Simulation summary

As2 In6 N1 P3 [Pm] by HSE06 hybrid DFT -> calculated energy gap between occupied and unoccupied states 0.052 eV
Ir2 S3 (010) [Pbcn], 9.0 Å thick film by N12-SX -> calculated smallest direct gap 0.847 eV
MgZnS2 [I-42d], neutral Zn vacancy, 32-atom cell, from the pure elements by DFT (PBEsol) -> defect formation energy 4.7 eV
O12 Sr4 Ta1 Ti3 [Im-3m], neutral titanium vacancy, 40-atom supercell by HISS -> density of states within about 0.4 eV of the Fermi energy 0.255 states/eV per atom
Nb1 Pt1 Ru2 [P4/mmm], neutral platinum-on-niobium antisite, 32-atom supercell by r²SCAN+SOC -> density of states within about 0.4 eV of the Fermi energy 0.810 states/eV per atom
Hf1 Mo1 Si6 Ti1 [P2], neutral hafnium-on-molybdenum antisite, 36-atom simulation cell, with respect to the elemental phases by r2SCAN meta-GGA -> defect formation energy 0.1 eV
Cd4 S1 Te4 Zn1 [R3m], antimony dopant on a tellurium site (site 1 of 4), 1 in every 16 substituted by HSE06 hybrid DFT -> calculated energy gap between occupied and unoccupied states 0.000 eV
Fr2NaAlCl6 [Fm-3m], (110) surface, 10.9 Å film by sX-LDA -> CBM depth below vacuum 2.9 eV
Al1 Ni1 Rh2 [Fm-3m] by DFT (PBEsol) -> incompressibility 223 GPa
Fe4 Ni1 Pt3 (110) [P4/mmm], 9.4 Å thick film by HSEsol -> density of states within about 0.2 eV of the Fermi energy 0.361 states/eV per atom, spin polarization ratio near the Fermi energy -38.11 %, highest spin magnetic moment among all atomic sites 3.574 μB
Ga2 Ir1 Sr2 [C2/m] by DFT-LDA (remark: doubtful: it includes the strain energy of another functional's geometry) -> E_form -0.5 eV per atom
Pt2Ag, (11-20) film, about 12 Å thick ({110} on the underlying cubic axes), with Au for the outermost Ag by HSE06 hybrid DFT -> calculated electronic band gap 0.0 eV